Calculated properties

sulfur diffusion along the (11-21)[1-100] symmetric tilt grain boundary in hexagonal close-packed ruthenium; RPBE (remark: the same calculation in r2SCAN missed its lab check); segregation energy from the energetically most favorable site in bulk ruthenium (negative if exothermic) -1.26 eV
HfO2 (amorphous, OH coverage 6.7 nm⁻²), reaction O-H* + AlMe2Cl → O-AlMeCl* + CH4 (first ligand exchange), 1.19 nm² supercell; r2SCAN+rVV10 (remark: one patch of a glass that a learned potential made; other bonds change too); post-reaction bond distance R(Al-O) of the newly formed bond 1.82 angstrom
amorphous InGaZnO_x (In/Ga/Zn molar ratio 2/1/3), O atom (of a hydroxyl; neighbours Ga at 1.90 Å (which has 4 O), In at 2.61 Å (6 O); H at 0.984 Å; 0.98 Å from the defect) at interstitial H (charge +1; as a hydroxyl; nearest metals Ga at 2.4 Å, In at 2.6 Å, In at 2.7 Å, In at 2.8 Å and In at 3.1 Å), broadened by 1 eV, energy scale aligned to the experimental peak of ZnO; r2SCAN with half a core hole (remark: not checked against measurements; a learned potential made the glass); σ_peak (O K-edge absorption, 1st of 2 peaks) 1.60 Mb; O K-edge absorption cross section at the 2nd of 2 peaks 0.43 Mb
hexagonal La2O3(0001) dosed from the pristine state to 11.6 adsorbed HF per nm², 1.20 nm² surface cell; r2SCAN+rVV10 (remark: a rebuilt layer, which a real surface needn't reach); Q_Bader (mean) of added H bound to 1 O 0.59 e; mean H-O bond length for added H bonded to 1 O 0.971 angstrom
zircon-type HfSiO4, F_O–Si_Hf complex, most favourable atomic arrangement for each defect charge; HSE06 (remark: the supercell may bias an open shell's anisotropy; not checked against measurements); change in defect formation energy at -1.5% volumetric strain under hydrostatic deformation, charge state 0 37 meV; change in defect formation energy at +1.5% volumetric strain under hydrostatic deformation, charge state 0 -70 meV; ΔE_form (+2% biaxial strain, (001) plane, q = 0) -218 meV; ΔE_form (-1% strain, uniaxial stress ∥ [100], q = 0, most stable orientation) -56 meV; ΔE_form (+1% strain, uniaxial stress ∥ [100], q = 0, most stable orientation) -54 meV
PbZrO3 [Pbam, no. 55], Ge_Pb, 4g Wyckoff position, first coordination shell of 4 oxygen atoms at an average distance of 2.50 Å; HSE06 (remark: the host's gap is unsure); ε(0/2+) − Ev 1.67 eV; Ec − ε(0/2+) 2.25 eV
aqueous H3PO4 etching of the Hf–O bond of Hf(OH)3-OAl(OH)2(H2O) (cluster model of doped/mixed HfO2), plus 3 explicit H2O, etchant conc. 1 M, route beginning with attachment of the incoming group to the metal; ωB97M-V/C-PCM//B3LYP-D4 (remark: this method missed its lab check; the metal has fewer neighbors than in many solids, so may react far more easily than its film; the metal may hold too few waters; ωB97M-V's barriers on metals are below measured ones; forms with a further bridge, which can be much lower, were left out); largest free energy barrier at 25 °C measured from the reactants or any preceding minimum 46.5 kJ/mol; log10 of the Eyring rate constant per bond (s⁻¹) at 25 °C and 1 M etchant 4.7
cubic Y2O3, Zn_Y, charge +2, spin 3/2, on the Y site with 6 O at a mean 2.28 Å, about C3 symmetry, nucleus: O with 3 Y at 2.30 to 2.39 Å, with the most spin, mean of 3 alike; DD-PBE0 on HSE06 geometries (remark: a lower, rearranged state exists; the ground state is unsure); isotropic ¹⁷O hyperfine constant A_iso -13.5 MHz; ¹⁷O anisotropic hfi parameter (A∥ − a)/2 -41.1 MHz; oxygen-17 quadrupole coupling constant (QCC) -15.8 MHz; site spin magnetisation (Voronoi-cell integration) 0.854 electrons
dissociation of adsorbed WCl6 into adsorbed WCl5 and Cl on I-covered, Si-terminated tetragonal WSi2(112) (4.8 I nm⁻²), surface cell area 1.24 nm²; harmonic transition-state theory on optB88-vdW//rev-vdW-DF2 (remark: the same calculation in rev-vdW-DF2 missed its lab check on clean surfaces' barriers; the layer rearranges into a higher form than its reference, and a lower one may exist; the saddle has no imaginary mode on a rigid slab; may be too fast, as any rise to the separated fragments isn't counted); base-10 logarithm of the forward reaction rate constant in s⁻¹ at 200 °C 9.9; base-10 logarithm of the forward reaction rate constant in s⁻¹ at 300 °C 10.4; base-10 logarithm of the forward reaction rate constant in s⁻¹ at 400 °C 10.7
Al2O3 (amorphous, 7.2 surface OH per nm²), C atom (bonded to 3 H and N; one of 4 alike) of intact adsorbed Zr(NEtMe)4, surface concentration Γ = 0.45 nm⁻²; PBEsol ΔSCF on r2SCAN+rVV10 geometries (remark: its lab check passed, but had no case like this; one small patch, and a learned potential made the glass; the surface is metastable, as it has a lower form; at best metastable, as a reacted form is lower; a bond of the surface opens); C 1s binding energy (referenced to the vacuum level of the adsorbate-free surface, calibrated to one measured line) 290.44 eV
conversion of [Co(H2O)6]²⁺ to the neutral complex [Co(C8H4O4)(H2O)5] in aqueous solution by uptake of C8H4O4²⁻ and loss of H2O, ligand, in any protonation state: phthalate; PBE0-D3(BJ)/SMD//B3LYP-D4 with 12 explicit outer waters (remark: the same calculation in ωB97M-V/SMD missed its lab check; the method's mean absolute error on like measurements is 3.3 log units); log K for binding at 25 °C 4.1
bare GaAs (110) substrate, F atom (bonded to Ga of the surface; F-surface Ga 1.76 Å) of reacted NF3 (split into FN (on As and Ga) and 2 × F (on Ga)), surface concentration Γ = 0.74 nm⁻²; r2SCAN+rVV10 (remark: other products may be lower); vertical offset Δz from the highest non-H atom of the pre-adsorption surface 1.1 angstrom
Pd2Al3 [P-3m1, no. 164], self-supporting film (orientation (10-10), thickness 0.44 nm), 4 atomic layers, symmetric Al termination; r2SCAN (remark: not checked against measurements); per-atom excess energy E_exc vs. bulk (0 K, extra atoms vs. Al metal) 0.644 eV/atom; excess energy normalised by nominal surface area (T = 0 K, extra atoms referred to aluminum metal) 1.42 J/m²
bond scission of adsorbed AlH(CH3)Cl that gives AlHCl* and CH3* on the Al-terminated (10-11) surface of Ni2Al3; optB88-vdW//rev-vdW-DF2 (remark: the same calculation in rev-vdW-DF2 missed its lab check); forward activation barrier from the adsorbed reactant 0.86 eV; saddle-point energy with respect to the gaseous reactant -1.49 eV
gaseous B(GeH3)Cl2, name: dichloro(germyl)borane; binary-encounter-Bethe (BEB) theory on G0W0 levels//ωB97X-D3(BJ) (remark: not checked against measurements); total electron-impact ionization cross section at 100 eV 12.5 Å²; total electron-impact ionization cross section at 200 eV 9.41 Å²; total electron-impact ionization cross section at 500 eV 5.30 Å²; total electron-impact ionization cross section at 1000 eV 3.15 Å²
bare Cu(111) slab, surface Cu atom (bonded to 9 Cu, and to O of the adsorbate; 0.1 Å above the adsorbate-free surface's top heavy atom; one of 2 alike) beside intact adsorbed Ti(OMe)4, surface concentration Γ = 1.14 nm⁻²; r2SCAN ΔSCF on r2SCAN+rVV10 geometries (remark: its lab check passed, but had no case like this); Cu 2p3/2 core-level binding energy (CLBE, Fermi-level reference, aligned to one measured peak) 932.52 eV; binding energy offset of the copper 2p3/2 photoemission peak from the substrate's own peak -0.28 eV; ΔBE_initial(Cu 2p3/2) vs. substrate peak -0.22 eV; final-state contribution to the Cu 2p3/2 core-level shift relative to the substrate peak -0.06 eV